Computed values

1. CuBe2GaTe4 (I-42m), (102) surface: r²SCAN+rVV10 ionisation energy 5.1 eV
2. K₃AsSe₃ (P2₁3): r²SCAN+rVV10 largest eigenvalue of κ_lat (r2SCAN, phonon BTE, T = 300 K) 0.35 W m⁻¹ K⁻¹
3. CdBeS2 (Pna21): r2SCAN hydrostatic piezoelectric charge coefficient 0.7 pC/N, lowest principal piezoelectric d coefficient (E ∥ polar axis) -2.2 pC/N, max. piezoelectric shear coefficient d_shear 6.31 pC/N, largest squared coupling factor of the thickness-shear mode 1.4 %
4. Na5YO4 (Pbca), (110) surface: r2SCAN surface energy per unit area 0.7 J/m^2
5. HfVO₄ (C2/m): Boltzmann equation in the hybrid HSE06 (remark: without scattering by spins) κL,max/κL,min at 300 K (HSE06, BTE) 1.90, lattice thermal conductivity along the least conductive direction at 300 K (BTE, HSE06) 5.48 W m⁻¹ K⁻¹, κl,avg (HSE06, T = 300 K) 7.84 W m⁻¹ K⁻¹
6. Ho₂Rh₅B₄ (Fmmm): r2SCAN electron-phonon resistivity at 300 K 52 μΩ cm
7. SrPdAu4 (P-6m2), (11-22) surface: r2SCAN vacuum work function 4.1 eV
8. pyrochlore La2Hf2O7 (Fd-3m): evGW0 from r²SCAN lowest direct quasiparticle bandgap at the evGW₀ level 6.88 eV
9. YAg₄Zn₂ (I4/mmm): r2SCAN rms Fermi velocity 6.52 10⁵ m/s, plasma frequency ωp along a 5.45 eV, b-axis plasma energy ħω_p 5.45 eV, c-axis plasma energy ħω_p 5.17 eV
10. Mg₂CdSeS₂ (P3m1): r²SCAN+rVV10 calculated minimum direct band gap 2.39 eV
11. Y₄Al₄O₁₁ (P1): phonons at Γ and the response to a field (r²SCAN) relative permittivity εr (static, AMSET input) 18.8, effective polar phonon energy 74 meV
12. tetragonal BaWO₄: r²SCAN+U calculated minimum direct band gap 5.33 eV
13. CaSc₂Te₄ (P2/m): r²SCAN+rVV10 D_calc 4.88 g cm⁻³, decomposition energy ΔEd (compound minus competing phases) 19 meV per atom, E_coh per atom 4.51 eV atom⁻¹
14. Rb₂HgAsBr₆ (Fm-3m): r²SCAN+rVV10 enthalpy of formation -1.1 eV atom⁻¹
15. Ca₃SnSe₄ (R-3m), temperature: 600, bands: hse06, carriers: electrons, doping: 19: phonons at Γ and the response to a field (r²SCAN) relative permittivity εr (static, AMSET input) 27.4, effective polar phonon energy 22 meV
16. MgZr₂Cd (P4mm): r2SCAN (remark: the magnetic order is undecided) net magnetic moment μ 0.0 μB per atom
17. Nb2Cr2C3 (R-3m): r2SCAN calculated band-gap energy 0.0 eV
18. Li3Cd (I4/mmm): PBEsol ρ(300 K) for 8 nm × 8 nm wire 21.0 μΩ cm
19. (201)-oriented Zr₂V₂C₃ surface (C2/m): r2SCAN vacuum work function 3.7 eV
20. Er₂Fe₃Ga (R-3m): r²SCAN+DMFT at 600 K with a fixed double counting, paramagnetic, from the conductivity under 0.5 eV ħω_p (DMFT, σ(ω) integrated from 0 to 0.5 eV) 4.24 eV
21. ZnGeAsP (I2₁2₁2₁): HSE06 calculated minimum direct band gap 1.76 eV
22. Y₂ScN₃ (P-3m1): r2SCAN enthalpy of formation -2.0 eV atom⁻¹
23. K₃DySb₂O₆ (P-3m1): r2SCAN enthalpy of formation -2.2 eV atom⁻¹
24. AgSn₂Te₃ (Immm): r2SCAN enthalpy of formation -0.2 eV atom⁻¹
25. ilmenite-type ZnTiO₃, gap: own, wavelength: 589, thickness: 500: r2SCAN calculated blueshift of the optical absorption onset from the electronic band gap 0.12 eV, calculated EP at the smallest direct gap 0.03 eV, RI at 589 nm 2.30, birefringence (λ = 589 nm) 0.170
26. Gd3InO6 (R-3): r²SCAN+rVV10 enthalpy of formation -3.3 eV atom⁻¹
27. In₂Se₅ (C2/m): HSE06 with spin-orbit coupling calculated band-gap energy 1.5 eV
28. AuAlTe₂ (I-42d): r²SCAN+rVV10 D_calc 6.73 g cm⁻³, decomposition energy ΔEd (compound minus competing phases) 47 meV per atom, E_coh per atom 3.44 eV atom⁻¹
29. LaMg4Zn2 (Cmmm): r2SCAN average volume per atom 23 Å³ per atom
30. BaCaZr₂O₆ (I4mm): HSE06 calculated minimum direct band gap 4.89 eV, calculated band-gap energy (incl. SOC) 4.88 eV, D_calc 5.23 g cm⁻³, decomposition energy ΔEd (compound minus competing phases) 71 meV per atom
31. AuAsS (P2₁/m): r²SCAN+rVV10 average volume per atom 22 Å³ per atom
32. BaLaCuS₃ (Pnma): r2SCAN largest eigenvalue of κ_lat (r2SCAN, phonon BTE, T = 300 K) 2.23 W m⁻¹ K⁻¹